DFT results

When the reaction AlF3* → AlF2* + F* on Mo(111) is calculated with harmonic transition-state theory on optB88-vdW//rev-vdW-DF2 (remark: the same calculation in rev-vdW-DF2 missed its lab check on barriers), the log10 of the forward rate constant in s⁻¹ (200 °C) is 3.8, the log10 of the forward rate constant in s⁻¹ (300 °C) is 5.4, the log10 of the forward rate constant in s⁻¹ (400 °C) is 6.6, the log10 of the backward rate constant in s⁻¹ (300 °C, per site at unit coverages) is 9.8 and the log10 of the reaction probability per collision from the gas (300 °C) is 0.0.

When the reaction cyclo[C(CH2CH3)CH(O)CHCHCHCH]* → PhEt* + O* on Ru(10-15) (PhEt: ethylbenzene) is calculated with harmonic transition-state theory on optB88-vdW//rev-vdW-DF2 (remark: the same calculation in rev-vdW-DF2 missed its lab check on barriers), the log10 of the forward rate constant in s⁻¹ (200 °C) is 11.9, the log10 of the forward rate constant in s⁻¹ (300 °C) is 12.2, the log10 of the forward rate constant in s⁻¹ (400 °C) is 12.4 and the log10 of the backward rate constant in s⁻¹ (300 °C, per site at unit coverages) is -1.9.